The reaction WF6 → WF5* + F* (dissociative adsorption) on bare monoclinic HfO2(-111) (1.31 nm² cell) was studied in r²SCAN+rVV10 (remark: not checked against measurements), where its binding energy before reaction (negative if bound) equals -2.70 eV, its ΔE_rxn from the separated reactants to the product equals -2.76 eV and its ΔE_rxn from the separated reactants to the product, at the most favourable site found equals -2.96 eV.